First-principles data

r2SCAN gives Hf3 Mo2 Zn1 [#65] an unscreened Drude plasma energy of 4.86 eV, a minimum unscreened ħω_p over polarizations of 4.15 eV, a lowest-energy plasmon of 19.67 eV, a plasmonic figure of merit −ε′/ε″ at 633 nm of 0.00, a solar absorptance of an opaque sample of 40 % and a visible light transmission (VLT) through a 10 nm film of 29 %.

r2SCAN predicts that Ag2 Ba1 Mg2 [#139] has an avg. Bader charge (Ba) of 1.23 e, an avg. Bader charge (Mg) of 0.93 e and an avg. Bader charge (Ag) of -1.54 e.

r2SCAN+U+rVV10 predicts that RbAgMoBr6 [C2/c] has a theoretical direct band gap of 0.41 eV.

r2SCAN + SOC predicts that As1 K1 O5 Th1 [#15] has a spin-orbit-induced spin splitting in the valence band of 0.00 meV, a valence-band spin-splitting coefficient α of 0.00 eV Å, a conduction band spin-splitting energy of 0.00 meV and a spin-splitting strength α in the conduction band of 0.00 eV Å.

r2SCAN predicts that Co1 Ru1 Sc1 [#74] has an avg. Bader charge (Sc) of 1.55 e, an avg. Bader charge (Co) of -0.45 e and an avg. Bader charge (Ru) of -1.10 e.

r2SCAN gives In2 Ni3 Pd1 Zr2 [#115] an incompressibility of 153 GPa.

r2SCAN gives skutterudite Co2Ge3S3 a per-atom electron population of the occupied Co(3d) states of 7.9, an occupied Co 3d band center relative to the valence band maximum of -2.06 eV, a per-atom electron population of the occupied Ge(4s) states of 1.6, an occupied Ge 4s band center relative to the valence band maximum of -8.36 eV, a per-atom electron population of the occupied Ge(4p) states of 2.4 and a per-atom electron population of the occupied S(3p) states of 4.4.

r2SCAN predicts that Ba3Tb2O5Cl2 [I4/mmm] has an incompressibility of 73 GPa.